At the r²SCAN+rVV10 level, Cd$_2$Zn$_4$Se$_3$Te$_3$ [P3m1] shows a hole effective mass (harmonic mean over directions) of 0.303 m_e.
At the r²SCAN+SOC level, MoGeSi [C2/c] (same cell size and shape as TiGeSi) shows a density of electronic states g(E) within roughly 0.2 eV on either side of the Fermi level of 0.144 states/eV per atom.
According to r²SCAN+rVV10, TiAgCu4 [F-43m] has a volume of 13.1 A^3/atom.
At the PET-MAD-S 1.6 (machine-learned potential) level, MgHgZn3S5 [R3m] (remark: without LO-TO splitting) shows a highest optical phonon frequency at Γ of 395 cm-1.
According to DFT (r2SCAN), CaZrIr$_2$Al [I$\bar{4}$m2] has an E$_f$ of -0.81 eV/atom.
At the hybrid DFT (HSE06) level, Sc$_2$HfSe$_4$ [Cmmm] shows a theoretical VBM–CBM gap of 0.00 eV.
According to DFT (PBEsol), Pb$_5$SnS$_2$Te$_4$ [Pm] ((100)-plane biaxial strain: -2.4%) (remark: without LO-TO splitting) has a highest optical phonon frequency at Γ of 186 cm-1.
At the LAK level, AlIn$_3$S$_2$Se$_4$ [Cm] shows a theoretical direct band gap of 2.074 eV.
According to AM05, In2ScAl2N5 [R3m] has a theoretical VBM–CBM gap of 1.17 eV.
According to hybrid DFT (HSE06), Hf4RhAu [P4/mmm] has a theoretical VBM–CBM gap of 0.00 eV.
According to rVV10, diindium pentatelluride(I) has an effective mass of electrons of 0.15 m_e.
At the optB86b-vdW level, SrCdSi [P6$_3$/mmc] (same cell size and shape as SrAgSi) shows a density of electronic states g(E) within roughly 0.2 eV on either side of the Fermi level of 0.306 states/eV per atom.